the aqueous cleavage of the Si-O bond of SiH3-OH by HF2⁻, 3 further explicit waters, etchant at 1 mol/L, associative path by r2SCAN-D4/SMD//B3LYP-D4 (remark: this method missed its lab check; no saddle was found, so a constrained structure stands in for it) -> Gibbs energy of the third transition state relative to the separated reactants (Si-O breaks, 25 °C) 27.0 kJ/mol
gas-phase dissociative ionization e⁻ + MoCp2Br2 → MoCpBr2⁺ + Cp + 2 e⁻ by r2SCAN-D4//ωB97X-D3(BJ) (remark: not checked against measurements) -> thermochemical threshold energy at 0 K 9.45 eV
glassy CaMgSi2O6, reaction Si-O + H2O → Si-OH + H-O of one molecule with one Si-O bond, single reaction site picked for a low TS: breaking bond 1.7 Å, first shell of attacked Si 5 O, first shell of leaving O 2 Si, angle at leaving atom 126° by r2SCAN on r2SCAN+rVV10 geometries (remark: not checked against measurements; a learned potential made the glass; other bonds change too; the search is unsure in glasses with a metal) -> energy of the molecule beside the bond before it reacts (relative to the free gas and the empty glass) -0.42 eV
amorphous Si2N2O substrate exposing 1.7 NH2, 3.4 OH and 3.4 NH sites per square nanometer, reaction O-[C3H9Si]* + MoCl5 → O-MoCl4* + [C3H9Si]Cl at a full inhibitor layer of (dimethylamino)trimethylsilane (bound by SiMe3(NMe2) + H* → SiC3H9* + C2H7N; 2.5 per nm²), lateral cell area 1.18 nm², under 10 Pa of gas by transition-state theory on optB88-vdW//r2SCAN+rVV10 (remark: not checked against measurements; from a constrained structure, not a true saddle; its edge-sharing tetrahedra may be unusually reactive; one patch of a glass that a learned potential made; the slab has a lower form; with estimated vibrations) -> log10 of the rate constant of the reaction from the adsorbed state in s⁻¹ (400 °C) -5.2
Ti(N(CH3)2)Cp adsorbed on Al-terminated Al3Ti(110) by rev-vdW-DF2 -> longest C-C bond length within the adsorbate 1.43 Å
beta-Ga2O3, Na substituting for Ga, charge state -2, at the Ga site coordinated by 6 O at 1.94–2.07 Å by r2SCAN meta-GGA -> Bader charge of O (one atom 2.1 Å from the defect's centre) -1.30 e, Bader charge of O (mean over 3 atoms 2.2 Å from the defect's centre) -1.31 e, Bader charge of O (mean over 2 atoms 2.3 Å from the defect's centre) -1.31 e, Bader charge of Ga (mean over 2 atoms 3.0 Å from the defect's centre) 1.99 e, Bader charge of Ga (mean over 2 atoms 3.1 Å from the defect's centre) 2.00 e, Bader charge of Ga (one atom 3.2 Å from the defect's centre) 1.91 e
substrate-free ZrO2 film with a thickness of 5 cation layers, cut parallel to the (111) plane of the polar Pca21 crystal, polar axis: c, biaxial strain: +1.5%, adsorbates per 47 Å² cell: 1 OH⁻ (positive face) + 1 H⁺ (negative face) by r2SCAN+rVV10 (remark: not checked against measurements) -> in-plane stress along the cell's 7.28 Å edge (of the equally strained bulk crystal, positive if tensile) 4.81 GPa, in-plane stress perpendicular to the cell's 7.28 Å edge (of the equally strained bulk crystal, positive if tensile) 5.09 GPa, in-plane shear stress magnitude along the cell's 7.28 Å edge (of the equally strained bulk crystal) 0.48 GPa, surface stress along the cell's 7.28 Å edge (positive if tensile) 5.02 N/m, surface stress perpendicular to the cell's 7.28 Å edge (positive if tensile) 2.56 N/m, magnitude of the shear surface stress along the cell's 7.28 Å edge 0.01 N/m
Ga9Ni13 (C2/m, #12), r2SCAN-optimized geometry with lattice parameters b < c < a by r2SCAN meta-GGA -> product ρλ of resistivity and mean free path (constant mean free path, from the conductivity's mean over directions) 16.8 ×10⁻¹⁶ Ω m²
hydroxyl-covered monoclinic HfO2(-111) with OH densities of 2.3 nm⁻² (terminal) and 2.3 nm⁻² (bridging), C atom (in C7H11HfN; bonded to H, 2 C and Hf; one of 5 alike) of the adsorbed product of the step O-H* + O-Hf(C5H5)(NMe2)2* → (O)2Hf(C5H5)(NMe2)* + HNMe2 (earlier: HfCp(NMe2)3 binds at O-H and loses NMe2 as HNMe2), areal coverage of 0.76 per square nanometer by r2SCAN ΔSCF on r2SCAN+rVV10 geometries (remark: not checked against measurements; the product may have lower forms) -> core-level C 1s binding-energy shift (relative to C bonded to H, 2 C and Hf in gaseous HfCp(NMe2)3) -0.41 eV, initial-state part of the C 1s shift (relative to C bonded to H, 2 C and Hf in gaseous HfCp(NMe2)3) 0.46 eV, final-state (screening) part of the C 1s shift (relative to C bonded to H, 2 C and Hf in gaseous HfCp(NMe2)3) -0.87 eV
the gas-phase reaction MoHCl3(PMe3)2 → MoCl2(PMe3)2 + HCl by PBE0-D3(BJ) -> magnitude of the transition state's imaginary frequency 461 cm-1, Mo-H distance in the transition state (breaking bond) 2.689 Å, Mo-Cl distance in the transition state (breaking bond) 2.699 Å, Cl-H distance in the transition state (forming bond) 1.293 Å
the aqueous half-reaction [MoO2Cl2(H2O)2] + H⁺ + e⁻ ⇌ [MoOCl2(OH)(H2O)2] by r2SCAN-D4/SMD//B3LYP-D4 with 12 explicit outer waters (remark: the method's mean absolute error on like measurements is 0.30 V) -> standard reduction potential vs SHE 0.32 V
substrate-free Hf0.5Zr0.5O2 film with a thickness of 8 cation layers, cut parallel to the (100) plane of the polar Pca21 crystal, clean slab, polar axis along c, alternating Hf/Zr layers, in-plane lattice constants optimized, areas and face polarity labels taken from the as-cut slab by r2SCAN on r2SCAN+rVV10 geometries (remark: not checked against measurements) -> energy of the crystal that it was cut from relative to the bulk monoclinic (P21/c) phase 54.6 meV per cation